Computed values

According to r2SCAN+U+rVV10, VO(OH)2 (C2/c) has a mean Bader charge (V) of 2.18 e, a mean Bader charge (O) of -1.15 e and a mean Bader charge (H) of 0.64 e.
At the r²SCAN level, Zr5Fe4Co (P4/mmm) shows a mean Bader charge (Zr) of 1.25 e, a mean Bader charge (Fe) of -1.25 e and a mean Bader charge (Co) of -1.24 e.
According to r²SCAN, RbErP2O7 (P2_1/c) has a mean Bader charge (Rb) of 0.91 e, a mean Bader charge (Er) of 2.33 e, a mean Bader charge (P) of 3.88 e and a mean Bader charge (O) of -1.57 e.
At the r2SCAN+U level, FeB2O4 (P-1) shows a mean Bader charge (Fe) of 1.51 e, a mean Bader charge (B) of 2.43 e and a mean Bader charge (O) of -1.59 e.
At the r²SCAN level, LaSc5In3 (P-62m) shows a mean Bader charge (La) of 0.53 e, a mean Bader charge (Sc) of 1.25 e and a mean Bader charge (In) of -2.26 e.
According to r2SCAN+U, KBa2Cr2F11 (I4/mmm) has a mean Bader charge (K) of 0.94 e, a mean Bader charge (Ba) of 1.74 e, a mean Bader charge (Cr) of 2.04 e and a mean Bader charge (F) of -0.77 e.
At the r2SCAN+rVV10 level, K3HPo (Pm-3m) shows a mean Bader charge (K) of 0.76 e, a mean Bader charge (H) of -0.77 e and a mean Bader charge (Po) of -1.52 e.
According to r²SCAN, V3Rh3Ir2 (Immm) has a mean Bader charge (V) of 1.20 e, a mean Bader charge (Rh) of -0.76 e and a mean Bader charge (Ir) of -0.65 e.
According to r2SCAN+U, MnGeO4 (I4_1md) has a mean Bader charge (Mn) of 2.07 e, a mean Bader charge (Ge) of 2.59 e and a mean Bader charge (O) of -1.17 e.
At the r²SCAN level, Na2AgPdCl6 (P1) shows a mean Bader charge (Na) of 0.89 e, a mean Bader charge (Ag) of 0.71 e, a mean Bader charge (Pd) of 0.92 e and a mean Bader charge (Cl) of -0.57 e.
According to r2SCAN+rVV10, C12H8CoN8 (P-1) has a mean Bader charge (Co) of 1.34 e, a mean Bader charge (C) of 0.17 e, a mean Bader charge (N) of -0.52 e and a mean Bader charge (H) of 0.10 e.
At the r²SCAN level, CaZnP14 (Pnma) shows a mean Bader charge (Ca) of 1.51 e, a mean Bader charge (Zn) of 0.66 e and a mean Bader charge (P) of -0.15 e.
At the r²SCAN level, Ta6Mo5Co (Immm) shows a mean Bader charge (Ta) of 0.64 e, a mean Bader charge (Mo) of -0.60 e and a mean Bader charge (Co) of -0.81 e.
At the r²SCAN level, ZnF2 (Pbcn) shows a mean Bader charge (Zn) of 1.53 e and a mean Bader charge (F) of -0.77 e.
At the r²SCAN level, Ba2SbO2Se2 (I4/mmm) shows a mean Bader charge (Ba) of 1.49 e, a mean Bader charge (Sb) of 1.85 e, a mean Bader charge (O) of -1.31 e and a mean Bader charge (Se) of -1.10 e.
According to r²SCAN, MnNi4Al3 (R-3m) has a mean Bader charge (Mn) of 0.58 e, a mean Bader charge (Ni) of -1.52 e and a mean Bader charge (Al) of 1.84 e.
At the r²SCAN level, Ba3Sc2Cr2As2O5 (I4/mmm) shows a mean Bader charge (Ba) of 1.47 e, a mean Bader charge (Sc) of 2.02 e, a mean Bader charge (Cr) of 0.77 e, a mean Bader charge (As) of -1.45 e and a mean Bader charge (O) of -1.42 e.
According to r²SCAN, Zr8MnGa2 (Immm) has a mean Bader charge (Zr) of 0.62 e, a mean Bader charge (Mn) of -1.74 e and a mean Bader charge (Ga) of -1.59 e.
At the r²SCAN level, Mg3RuRh2In3 (P-62m) shows a mean Bader charge (Mg) of 1.57 e, a mean Bader charge (Ru) of -1.20 e, a mean Bader charge (Rh) of -1.67 e and a mean Bader charge (In) of -0.06 e.
According to r²SCAN, BaIn8 (I4/mmm) has a mean Bader charge (Ba) of 1.15 e and a mean Bader charge (In) of -0.14 e.
At the r2SCAN+rVV10 level, SrCa2LaTe4 (P2/m) shows a mean Bader charge (Sr) of 1.43 e, a mean Bader charge (Ca) of 1.45 e, a mean Bader charge (La) of 1.60 e and a mean Bader charge (Te) of -1.48 e.
According to r²SCAN, V6MnRu5 (Immm) has a mean Bader charge (V) of 1.04 e, a mean Bader charge (Mn) of -0.35 e and a mean Bader charge (Ru) of -1.18 e.
According to r²SCAN, AcZn2AlSi (Imm2) has a mean Bader charge (Ac) of 1.59 e, a mean Bader charge (Zn) of -0.51 e, a mean Bader charge (Al) of 0.95 e and a mean Bader charge (Si) of -1.52 e.
At the r²SCAN level, Fe3Pd12Ag (P4/mmm) shows a mean Bader charge (Fe) of 0.85 e, a mean Bader charge (Pd) of -0.22 e and a mean Bader charge (Ag) of 0.13 e.
At the r2SCAN+rVV10 level, Hg5In4Cl4 (C2/m) shows a mean Bader charge (Hg) of -0.13 e, a mean Bader charge (In) of 0.84 e and a mean Bader charge (Cl) of -0.68 e.
At the r²SCAN level, Zr2Pd3 (Cmcm) shows a mean Bader charge (Zr) of 1.68 e and a mean Bader charge (Pd) of -1.12 e.
According to r2SCAN+rVV10, MgInSb (Pnma) has a mean Bader charge (Mg) of 1.55 e, a mean Bader charge (In) of 0.25 e and a mean Bader charge (Sb) of -1.80 e.
At the r²SCAN level, PbMgPuO6 (P-31c) shows a mean Bader charge (Pb) of 1.87 e, a mean Bader charge (Mg) of 1.77 e, a mean Bader charge (Pu) of 2.72 e and a mean Bader charge (O) of -1.06 e.
At the r²SCAN level, AuZn2 (Cmcm) shows a mean Bader charge (Au) of -0.81 e and a mean Bader charge (Zn) of 0.40 e.
At the r2SCAN+rVV10 level, C12H16MoO6S4 (P-1) shows a mean Bader charge (Mo) of 1.45 e, a mean Bader charge (H) of 0.11 e, a mean Bader charge (C) of -0.06 e, a mean Bader charge (O) of -1.31 e and a mean Bader charge (S) of 1.35 e.
At the r2SCAN+rVV10 level, InGaZrBr6 (P-31c) shows a mean Bader charge (In) of 0.79 e, a mean Bader charge (Ga) of 0.72 e, a mean Bader charge (Zr) of 2.23 e and a mean Bader charge (Br) of -0.62 e.
At the r²SCAN level, Fe2NiGaN (P4/mmm) shows a mean Bader charge (Fe) of 0.58 e, a mean Bader charge (Ni) of 0.20 e, a mean Bader charge (Ga) of 0.05 e and a mean Bader charge (N) of -1.42 e.